Calculated properties

Calculations on the 3d5/2 core orbital of antimony in monoclinic Sr2Zn2Sb3 (C2/m) with HSE yield a core-electron binding energy (CEBE) measured from the VB top of 524.92 eV. With r²SCAN, we obtain for the 2p core orbital of copper in monoclinic Cu2Ga2SeS3 (C2) (reference: copper, in space group 225) a core-electron binding energy (CEBE) measured from the VB top of 932.38 eV, a core-level shift of -0.32 eV, an initial-state core-level shift of -1.36 eV and a final-state contribution to the core-level shift of 1.05 eV. Calculations on the Zn 2p3/2 core level of MgZn7O8 (Cm) with HSE yield a core-electron binding energy (CEBE) measured from the VB top of 1016.44 eV. With r²SCAN, we obtain for the 3d core orbital of tin in rhombohedral Sn3GeTe4 (R3m) (reference: white tin, in space group 141) a core-electron binding energy (CEBE) measured from the VB top of 485.73 eV, a core-level shift of 0.83 eV, an initial-state core-level shift of 0.46 eV and a final-state contribution to the core-level shift of 0.37 eV. Calculations on the S 2p3/2 core level of CuBS2 (I-42d) with HSE yield a core-electron binding energy (CEBE) measured from the VB top of 162.00 eV. With r²SCAN, we obtain for the 3d core orbital of cadmium in orthorhombic cadmium diphosphide (reference: cadmium, in space group 194) a core-electron binding energy (CEBE) measured from the VB top of 404.49 eV, a core-level shift of -0.71 eV, an initial-state core-level shift of -1.31 eV and a final-state contribution to the core-level shift of 0.59 eV. Calculations on the 3d5/2 core orbital of yttrium in orthorhombic perovskite yttrium scandate with HSE yield a core-electron binding energy (CEBE) measured from the VB top of 153.36 eV. With r2SCAN+U, we obtain for the 1s core orbital of oxygen in triclinic BiMnVO5 (P-1) a core-electron binding energy (CEBE) measured from the VB top of 529.12 eV.